| Formula | Symmetry | Method | Result |
|---|---|---|---|
| Ru2CoCaB2 | Cmmm, orthorhombic | r²SCAN | net magnetic moment 0.00 μB per atom |
| VRh2Si | I4/mmm, tetragonal | r²SCAN | states at the Fermi level 0.61 per eV per atom |